Simulation summary

| Crystal | Case | Method | Shortest bond length of Sr at its most favorable position at the domain wall [angstrom] | Sr Bader charge at the energetically favored wall site [e] | Shortest Sr bond length in the preferred domain [angstrom] | Q_B(Sr), lower-energy domain [e] |
|---|---|---|---|---|---|---|
| Sr_Hf–V_O pair at the 180° (100) DW in polar o-phase Hf0.5Zr0.5O2 (Pca2_1) | with the tetragonal pattern reversed and the polar layers in register, cations ordered in planes that alternate along c, charge 0, defect at (0, 0, 0) and (0.25, -0.25, 0.25) of the non-polar parent's cell, 3-fold O site, one defect per 51 Å² of wall | r²SCAN+rVV10 | 2.25 | 1.58 | 2.23 | 1.57 |